{"compound": "chalcopyrite cadmium silicon diarsenide", "method": "r²SCANh", "remark": "of the electrons alone, at long wavelengths", "refractive index": 3.24, "birefringence": 0.0199}